Simulation summary

am-In2O3, O atom (bonded to 4 In; 3.50 Å from the defect) at an O vacancy (charge 0; the missing O was bonded to 4 In; nearest metals In at 1.9 Å, In at 2.0 Å, In at 2.4 Å, In at 2.5 Å and In at 3.6 Å) by HSE06 on r²SCAN geometries (remark: such values missed their lab check; a learned potential made the glass; it may ionize in a larger cell) => nuclear quadrupole coupling constant C_Q of ¹⁷O -3.05 MHz
MoP [#187], freestanding 1.13 nm thick membrane with (11-20) surface orientation, made, 7-atomic-layer slab, ordered O adsorption on the top side at a coverage of 5.6 × 10¹⁴ atoms/cm² by r²SCAN (remark: magnetic here, unlike the bulk, perhaps spuriously) => relaxed interlayer distance between layers 1 and 2 from the top 1.685 Å, relaxed interlayer distance between layers 2 and 3 from the top 1.608 Å, relaxed interlayer distance between layers 3 and 4 from the top 1.620 Å
monoclinic ZrO2 [#14], W incorporated on the Zr sublattice (W_Zr), charge 0, spin 1, about C1 symmetry, nucleus: Zr with 7 O at 2.06 to 2.26 Å, 3.45 Å from the atom with the most spin by DD-PBE0 on HSE06 geometries (remark: hardly checked against measurements for such a metal; the isotropic part lacks core polarization) => ⁹¹Zr dipolar hyperfine term T (A∥ = a_iso + 2T) -0.36 MHz
P diffusion along the Ir(111)/N-terminated TiN(111) coincidence interface, commensurate 16:13 interface supercell, rotated 13.9°, TiN strained 0.8%/0.8% by PBEsol (remark: the same calculation in r2SCAN missed its lab check; an idealized interface) => migration energy of the P–vacancy pair on Ir sites along [-101] 2.01 eV, migration energy of the P–vacancy pair on Ir sites along [1-21] 2.01 eV, barrier to phosphorus migration by an interstitial or interstitialcy mechanism along [-101] 1.55 eV, barrier to phosphorus migration by an interstitial or interstitialcy mechanism along [1-21] 1.55 eV
W(110) (clean surface), surface W atom (bonded to 10 W, and to C of the adsorbate; level with the adsorbate-free surface's top heavy atom) beside the adsorbed product of the step NMe2* → NMe* + CH3* (earlier: NMe2 is adsorbed alone), 0.88 nm⁻² coverage by PBEsol ΔSCF on r²SCAN+rVV10 geometries (remark: its lab check passed, but had no case like this; the product may have lower forms) => W 4f7/2 core-level binding energy relative to E_F (calibrated against one experimental peak) 31.22 eV, W 4f7/2 binding energy shift relative to the substrate peak -0.17 eV
gaseous Ga(O)H, name: hydridooxogallium by binary-encounter-Bethe (BEB) theory on G0W0 levels//ωB97X-D3(BJ) (remark: not checked against measurements) => total ionization cross section at an incident electron energy of 100 eV 5.51 Å², total ionization cross section at an incident electron energy of 200 eV 4.71 Å², total ionization cross section at an incident electron energy of 500 eV 3.07 Å², total ionization cross section at an incident electron energy of 1000 eV 1.98 Å²
initially bare Si(100), with buckled dimers (p(2×2)), then modified (added HBr: 1.7 per nm²), recoil ejection of SiBr from the surface, kick along the outward normal to the group SiBr as a whole, which has 3 Si-Si bonds to the surface and whose Si lies 2.08 Å below the highest atom, 1.18 nm² cell at 0 K, one trajectory after a recoil of 18.89 eV by r²SCAN molecular dynamics => maximum substrate atom displacement at the moment of SiBr escape 1.25 Å
reaction Ru(CH3C(CH2)CHC(CH2)CH2)(dmpd)* → Ru(dmpd)* + CH3C(CH2)CHC(CH2)CH2* on Ru(10-15), dmpd: 2,4-dimethylpentadienyl by RPBE//rev-vdW-DF2 (remark: only an estimate, as no saddle converged) => E_a from the adsorbed reactant 0.66 eV
hydroxyl-terminated α-Al2O3(0001) at a bridging OH coverage of 15.3 nm⁻², Cl atom (in CH3AlClO3; bonded to Al; accepting 2 H bonds from O) of the adsorbed product of the step O-AlMeCl* + O3 → O-AlCl(CH2-OOOH)* (earlier: AlMe2Cl monomer binds at O-H and loses Me as CH4), 0.73 nm⁻² coverage by PBEsol ΔSCF on r²SCAN+rVV10 geometries (remark: not checked against measurements; the product may have lower forms) => ΔE_B(Cl 2p3/2) relative to gaseous Me2AlCl, Cl bonded to Al -3.00 eV
monoclinic (P21/c) Hf0.5Zr0.5O2 with Mg on 6.25% of the cation sites and W on 6.25% of the cation sites, stress-free, one quasi-random Hf14Zr14Mg2W2O64 cell by r²SCAN (remark: not checked against measurements) => computed E_g (counting any defect levels) 2.83 eV
amorphous oxide with a metal composition of In:Ga:Zn = 2:1:3, In atom (bonded to 6 O; 3.38 Å from the defect) at an O vacancy holding two H (charge +2; as one H on metal and a hydroxyl; the missing O was bonded to 3 In and 1 Zn; nearest metals In at 2.0 Å, Zn at 2.3 Å, In at 2.4 Å, In at 2.8 Å and Zn at 2.8 Å) by HSE06 on r²SCAN geometries (remark: such values missed their lab check, which had only other elements; a learned potential made the glass) => ¹¹⁵In C_Q -244 MHz
α-cristobalite SiO2(101) with 4.9 single silanols per nm², band of the Mo-Cl stretch of Cl bonded to Mo (one mode per cell) at the reacting site after the step O-MoCl4* + AlEt3 → O-MoEtCl3* + AlEt2Cl (earlier: MoCl5 binds at O-H and loses Cl as HCl), 1.6 nm² cell by r²SCAN+rVV10 (remark: not checked against measurements; the product may have lower forms; less sure, as it couples to atoms that were held) => surface-normal component of the infrared intensity per cell 12 km/mol
Co(0001) (clean surface), P atom (bonded to 3 H, and to 2 Co of the surface) of intact adsorbed PH3, 1.19 nm⁻² coverage by r²SCAN ΔSCF on r²SCAN+rVV10 geometries (remark: its lab check passed, but had no case like this; at best metastable, as a reacted form is lower) => P 2p3/2 core-level binding energy relative to E_F (calibrated against one experimental peak) 130.33 eV
Zr-O bond breaking by acid hydrolysis (H3O⁺, aqueous) in the Zr(OH)3-OZr(OH)3 cluster model of ZrO2, 2 extra explicit H2O, [etchant] = 1 M, hydrolysis pathway by r²SCAN-D4/SMD//B3LYP-D4 (remark: this method missed its lab check; the metal has fewer neighbors than in many solids, so may react far more easily than its film; the metal may hold too few waters; ωB97M-V's barriers on metals are below measured ones; forms with a further bridge, which can be much lower, were left out) => Gibbs free energy barrier at 25 °C (largest rise from the reactants or any preceding minimum) 42.7 kJ mol⁻¹, log10 of the pseudo-first-order Eyring rate constant per bond in s⁻¹ at 25 °C and 1 mol/L etchant 5.3
a-In-Zn-O (cation ratio In:Zn = 1:3), O atom (bonded to 2 In and 2 Zn; 3.45 Å from the defect) at an O vacancy with one H 2.5 Å away (charge -1; as H on metal; the missing O was bonded to 1 In and 3 Zn; the metals nearest to the vacant site are Zn at 1.5 Å, Zn at 1.7 Å, In at 2.1 Å, Zn at 2.1 Å and Zn at 3.1 Å) by LAK on r²SCAN geometries (remark: such values missed their lab check; a learned potential made the glass; it may ionize in a larger cell; metals trap two of the electrons, and in HSE06 such forms are almost never as stable as charge +1) => nuclear quadrupole coupling constant C_Q of ¹⁷O 1.46 MHz
Sn-doped tetragonal HfO2 (P42/nmc) with 6.25% of the cation sites substituted, epitaxially strained to the (001) plane of the polar phase at 0% biaxial strain, in its own lowest-energy orientation, single Hf30Sn2O64 SQS by LDA (remark: not checked against measurements; the tetragonal cell is distorted, and is tetragonal only on average) => shortest lattice parameter of the pseudocubic cell 4.977 Å, intermediate axis length of the pseudocubic unit cell 5.035 Å, largest pseudocubic lattice parameter 5.186 Å
HfO2/SiO2 on s-Si0.75Ge0.25(001) (pseudomorphic to Si), added Br atom (bonded to 1 Si at 2.23 Å; 1.5 Å into the amorphous SiO2 from the Si0.75Ge0.25/SiO2 interface at the channel's lower face) at a Si dangling bond (backed by two Ge and one O) with added Br (charge 0; 0.6 Å into the amorphous SiO2 from the Si0.75Ge0.25/SiO2 interface at the channel's lower face) in a stack by PBEsol ΔSCF on HSE06 geometries (remark: atoms' shifts narrowly missed their lab check; one small model of the interface; the alloy is an ordered stand-in) => Br 3d5/2 BE referenced to the Si0.75Ge0.25 VBM (calibrated to a single experimental peak) 69.51 eV
the aqueous cleavage of the Zn-O bond of Zn(OH)(H2O)2-OZn(OH)(H2O)2 (a cluster model of an oxide of In, Ga, Zn or Sn, such as IGZO or ITO) by NH2OH (by its O), 3 further explicit waters, etchant at 1 mol/L, an alternative to the lowest path found, a path on which the metal first binds the new group by r²SCAN-D4/SMD//B3LYP-D4 (remark: this method missed its lab check; the metal has fewer neighbors than in many solids, so may react far more easily than its film; the metal may hold too few waters; ωB97M-V's barriers on metals are below measured ones; forms with a further bridge, which can be much lower, were left out) => Gibbs free energy barrier at 25 °C (largest rise from the reactants or any preceding minimum) 30.2 kJ mol⁻¹
reaction Al(C2H5)3(g) + 1/2 [NiCl2]2(g) → Ni(s) + Al(C2H5)Cl2(g) + C2H4(g) + C2H6(g) by rev-vdW-DF2 (remark: this method missed its lab check, putting depositions too far uphill) => ΔE_el for the reaction -2.98 eV, Δ_rG at 200 °C, p_i = 1 bar for every gas -3.81 eV, Δ_rG at 300 °C, p_i = 1 bar for every gas -3.97 eV, Δ_rG at 400 °C, p_i = 1 bar for every gas -4.12 eV
ZB GaN containing 4.17% calcium and 4.17% tin (cation basis), zero stress, one Ga44Ca2Sn2N48 special quasirandom structure (SQS) by HSE06 on r²SCAN+rVV10 geometries (remark: not checked against measurements) => relative energy with respect to the wurtzite phase 33.7 meV per formula unit
ferroelectric orthorhombic HfO2, C–Ti defect pair (C_O–Ti_Hf), charge -1, spin 1/2, on the O site with 3 Hf at a mean 2.10 Å, about C1 symmetry, nucleus: Ti with 1 C at 1.89 Å and 6 O at 2.07 to 2.38 Å, part of the defect, 1.89 Å from the atom with the most spin by r²SCAN on HSE06 geometries (remark: transition-metal guests' couplings missed their lab check; this charge is never the stable one; much of the isotropic part may be the PAW potential's error; the electron may be partly the host's own; the orbital term is left out, and may be large; in a test radical the isotropic part was over 25% off the all-electron value) => isotropic hyperfine parameter a for ⁴⁷Ti -1.27 MHz
AlH3(N(CH3)3) adsorbed on Al-terminated RuAl(100) precovered with 7.4 CO per nm², A = 1.07 nm² by optB88-vdW//rev-vdW-DF2 (remark: the same calculation in rev-vdW-DF2 missed its lab check on clean surfaces) => adsorption energy, with more negative values meaning stronger binding -2.55 eV, adsorption energy difference from the bare surface (positive if weaker) -0.47 eV
V_O with added F near the a-HfO2/a-SiO2 interface, in the amorphous SiO2, 0.8 Å away from interface 1 by HISS (remark: one site in one model; a nearby site is lower; a lower state of another sort isn't counted; not checked against measurements) => E_bind of F (isolated-atom reference, positive = stable against loss of the atom), E_F at the amorphous HfO2 VBM 3.39 eV
Al0.25Ga0.75N grown pseudomorphically on GaN(0001), Al atom (bonded to 3 N at 1.86 Å; 2.1 Å from the defect's centre; 4.0 Å into the Al0.25Ga0.75N from the interface at the Ga face (0001) of GaN) at an N vacancy (charge +1; 6.1 Å into the Al0.25Ga0.75N from the interface at the Ga face (0001) of GaN) in a stack by HSE06 ΔSCF (remark: atoms' shifts narrowly missed their lab check; one small model of the interface; the alloy is an ordered stand-in; the frozen core made Al's shifts 12% off in test molecules) => Al 2p binding energy minus its average over interior sites of the Al0.25Ga0.75N without the defect 0.90 eV